Calculated properties

[HSE06 + spin-orbit coupling] GaAs0.5P0.4375Sb0.0625/Ge on GaAs(110) (remark: this method failed a lab check: barrier for electrons): electron barrier from the first layer into the second = -0.135 eV
[HSE06 + spin-orbit coupling] InSb/In0.8125Al0.1875Sb on InSb(001): electron barrier from the first layer into the second = 0.189 eV, hole barrier from the first layer into the second = 0.042 eV, computed first layer's gap = 0.077 eV, computed second layer's gap = 0.309 eV